Computed values

monoclinic GeSb2Se2Te2 (Cm), sulfur atom occupying a tellurium lattice site (next to 3 Ge and 3 Sb), substituted fraction x = 1/12 | r2SCAN+rVV10 | unit cell dimension a 7.098 Å | unit-cell edge length b 4.098 Å | c lattice constant 27.30 Å | doped-site bond distance d_avg, averaged over the 6 nearest neighbours 3.088 Å | relative change in volume per atom -0.822 %
rhombohedral Mo3Se4 (R-3) | r2SCAN | unit cell dimension a 9.770 Å | c lattice constant 11.35 Å [expt.: a = 9.54, c = 11.21 Å]